{"compound": "TiNiGe", "space_group": "P-62m, no. 189", "system": "Zn_Ni center, Zn doping level: 16.7%", "method": "LDA", "remark": "doubtful: the average over energy may be far from the value at the Fermi level itself, and can even change the other way", "density of states within about 0.4 eV of the Fermi energy [states/eV per atom]": 0.713}
{"compound": "Fe2O3", "space_group": "R-3c, no. 167", "system": "Br_O center, 1 of 24 replaced", "method": "r2SCAN", "remark": "doubtful", "density of states within about 0.4 eV of the Fermi energy [states/eV per atom]": 0.270, "near-EF spin polarization [%]": -89.34, "highest spin moment of any atom [Bohr magnetons]": 3.962}
{"compound": "ordered Hf0.75Zr0.25Sb0.5As0.5", "space_group": "P3m1, no. 156", "method": "N12", "density of states within about 0.4 eV of the Fermi energy [states/eV per atom]": 0.292}
{"compound": "MgRuCo2C", "space_group": "P4/mmm, no. 123", "system": "neutral Mg_Co center, 30-atom host supercell", "method": "BEEF-vdW", "density of states within about 0.4 eV of the Fermi energy [states/eV per atom]": 0.865, "near-EF spin polarization [%]": -34.39, "net μ_spin per cell [Bohr magnetons]": 8.186, "highest spin moment of any atom [Bohr magnetons]": 0.972}
{"compound": "Zr3VMo2Ge4", "space_group": "Amm2, no. 38", "method": "LDA", "density of states within about 0.4 eV of the Fermi energy [states/eV per atom]": 0.629}
{"compound": "PtPd4Se8", "space_group": "R-3m, no. 166", "system": "Mo_Pd center (site 1 of 2), Mo doping level: 25%", "method": "MS0", "density of states within about 0.4 eV of the Fermi energy [states/eV per atom]": 0.496}
{"compound": "Fe6BSi2", "space_group": "P31m", "system": "neutral Fe vacancy (14-fold site), 27-atom cell", "method": "HSE06", "density of states within about 0.4 eV of the Fermi energy [states/eV per atom]": 0.251, "near-EF spin polarization [%]": -40.67, "net μ_spin per cell [Bohr magnetons]": 40.88, "highest spin moment of any atom [Bohr magnetons]": 2.727}
{"compound": "Co3Ni5", "space_group": "Cmmm, no. 65", "system": "Pt_Ni center (site 3 of 3), 1 of 20 replaced", "method": "PBEsol", "density of states within about 0.4 eV of the Fermi energy [states/eV per atom]": 1.235, "near-EF spin polarization [%]": -68.72, "net μ_spin per cell [Bohr magnetons]": 33.04, "highest spin moment of any atom [Bohr magnetons]": 1.732}
{"compound": "AgCu3", "space_group": "P4/mmm, no. 123", "method": "LDA", "density of states within about 0.4 eV of the Fermi energy [states/eV per atom]": 0.281}
{"compound": "La3Rh2Pt7", "space_group": "C2/m, no. 12", "system": "neutral Rh_i center, 36-atom host supercell", "method": "HSE06", "density of states within about 0.4 eV of the Fermi energy [states/eV per atom]": 0.504}
{"compound": "SrCa2Ir", "space_group": "Cmcm, no. 63", "system": "neutral Sr_Ca center, 24-atom host supercell", "method": "SOGGA11", "density of states within about 0.4 eV of the Fermi energy [states/eV per atom]": 0.536}
{"compound": "VNi", "space_group": "Pnma", "system": "Ti substituting for V (10-fold site), 1 in 16", "method": "r2SCAN", "density of states within about 0.4 eV of the Fermi energy [states/eV per atom]": 0.944}
{"compound": "ordered IrGa0.75Al0.25", "space_group": "P4/mmm, no. 123", "system": "neutral Ir_Al center, 32-atom host supercell", "method": "PBEsol", "density of states within about 0.4 eV of the Fermi energy [states/eV per atom]": 0.430}
{"compound": "Ta2W2Mo3P7", "space_group": "P3m1, no. 156", "system": "neutral W_Mo center (site 2 of 3), 56-atom host supercell", "method": "r2SCAN", "remark": "doubtful", "density of states within about 0.4 eV of the Fermi energy [states/eV per atom]": 0.343}
{"compound": "Sr7In3O2", "space_group": "P2/m, no. 10", "system": "Fe_In center (next to 2 In and 10 Sr), 1 of 6 replaced", "method": "MS-B86bl", "density of states within about 0.4 eV of the Fermi energy [states/eV per atom]": 0.470, "near-EF spin polarization [%]": -5.13, "net μ_spin per cell [Bohr magnetons]": 3.495, "highest spin moment of any atom [Bohr magnetons]": 2.983}
{"compound": "Ti5Pd", "space_group": "Cmmm, no. 65", "method": "SOGGA", "density of states within about 0.4 eV of the Fermi energy [states/eV per atom]": 1.481}
{"compound": "RhPdNiAl", "space_group": "F-43m, no. 216", "system": "neutral Pd_Al center, 32-atom host supercell", "method": "r2SCAN+rVV10", "density of states within about 0.4 eV of the Fermi energy [states/eV per atom]": 0.674, "near-EF spin polarization [%]": -61.14, "highest spin moment of any atom [Bohr magnetons]": 1.036}
{"compound": "RhNi7", "space_group": "Fm-3m", "method": "PBEsol", "density of states within about 0.4 eV of the Fermi energy [states/eV per atom]": 1.528, "near-EF spin polarization [%]": -52.03, "highest spin moment of any atom [Bohr magnetons]": 0.790}
{"compound": "Pt9CuSn2", "space_group": "P4/mmm, no. 123", "system": "neutral Cu_Pt center (site 3 of 4), 24-atom host supercell", "method": "r2SCAN", "density of states within about 0.4 eV of the Fermi energy [states/eV per atom]": 0.657}
{"compound": "SrCa3Pt", "space_group": "Pm-3m, no. 221", "system": "neutral Sr_Ca center, 40-atom host supercell", "method": "HSE12", "density of states within about 0.4 eV of the Fermi energy [states/eV per atom]": 0.524}
{"compound": "SrAs3", "space_group": "C2/m, no. 12", "system": "Ge_As center (6-fold site), Ge doping level: 4.17%", "method": "r2SCAN", "density of states within about 0.4 eV of the Fermi energy [states/eV per atom]": 0.106}
{"compound": "MgCo2BiO6", "space_group": "R3", "method": "MS-PBEl", "density of states within about 0.4 eV of the Fermi energy [states/eV per atom]": 0.245}
{"compound": "Ti5Nb5Mo2", "space_group": "C2/m, no. 12", "method": "r2SCAN", "density of states within about 0.4 eV of the Fermi energy [states/eV per atom]": 1.361}
{"compound": "Ti4V3C2N5", "space_group": "P-1, no. 2", "system": "neutral v_V center (next to 2 C and 4 N), 28-atom host supercell", "method": "LDA", "density of states within about 0.4 eV of the Fermi energy [states/eV per atom]": 0.392}
{"compound": "CaMgAl4", "space_group": "F-43m", "method": "OFR2", "density of states within about 0.4 eV of the Fermi energy [states/eV per atom]": 0.515}
{"compound": "UAs2", "space_group": "Pnma, no. 62", "method": "PBEsol", "density of states within about 0.4 eV of the Fermi energy [states/eV per atom]": 1.877, "near-EF spin polarization [%]": 76.75, "highest spin moment of any atom [Bohr magnetons]": 1.710, "lab value": "UAs2 (tetragonal, P4/nmm): ordered moment 1.6 μB (for U, neutron diffraction)"}
{"compound": "Fe3Co3PdNi9", "space_group": "Pm", "system": "Ag substituting for Co (next to 1 Co, 2 Fe, 7 Ni and 2 Pd), 1 in 6", "method": "PBEsol", "density of states within about 0.4 eV of the Fermi energy [states/eV per atom]": 1.018, "near-EF spin polarization [%]": -54.49, "net μ_spin per cell [Bohr magnetons]": 36.24, "highest spin moment of any atom [Bohr magnetons]": 2.781}
{"compound": "NiHfP2", "space_group": "P4/nmm, no. 129", "method": "r2SCAN", "density of states within about 0.4 eV of the Fermi energy [states/eV per atom]": 0.478}
{"compound": "Ag6Sn5", "space_group": "C2/m, no. 12", "system": "neutral V_Ag center (12-fold site), 33-atom host supercell", "method": "LDA", "density of states within about 0.4 eV of the Fermi energy [states/eV per atom]": 0.364}
{"compound": "Sc4PdNi3", "space_group": "R-3m, no. 166", "system": "Au_Pd center, 1 of 4 replaced", "method": "r2SCAN+SOC", "density of states within about 0.4 eV of the Fermi energy [states/eV per atom]": 0.658}
{"compound": "Mg2CrMn3S8", "space_group": "R-3m, no. 166", "system": "neutral V_S center (next to 1 Cr, 1 Mg and 2 Mn), 28-atom host supercell", "method": "r2SCAN", "density of states within about 0.4 eV of the Fermi energy [states/eV per atom]": 0.340, "near-EF spin polarization [%]": 81.16, "net μ_spin per cell [Bohr magnetons]": 30, "highest spin moment of any atom [Bohr magnetons]": 3.964}
{"compound": "Ru2RhAl3", "space_group": "P4/mmm, no. 123", "system": "Ag_Rh center, 1 of 4 replaced", "method": "PBEsol", "density of states within about 0.4 eV of the Fermi energy [states/eV per atom]": 0.521}